Computed values

compound, symmetry, method, longitudinal wave velocity of the polycrystalline aggregate [km/s], isotropic aggregate VS [km/s], θD^el [K]
orthorhombic Hf2 Nb1 Rh6 Zn3, "Immm, #71", DFT (PBEsol), 4.859, 2.076, 285.0
MgSm2Y, P4mm, DFT (PBEsol), 2.886, 1.617, 171.2
cubic Nb1 Ta1 V4, "F-43m, #216", PET-OMat-S (machine-learned potential), 5.080, 2.047, 278.7
ScZrNi2, Fm-3m, SevenNet-l3i5 (machine-learned potential), 4.991, 2.153, 284.9
monoclinic Cr1 Fe1 Nb6 V4, "C2/m, #12", DFT (PBEsol), 5.428, 1.920, 264.5
orthorhombic Mo1 Rh2 W1, "Cmmm, #65", DFT (PBEsol), 6.166, 3.459, 471.6
Ca2Pt2CoNiP4, C222, DFT (PBEsol), 5.173, 2.726, 366.9
monoclinic Ga3 Ge1 Mg6 Si2, "C2, #5", r2SCAN meta-GGA, 5.740, 3.364, 413.7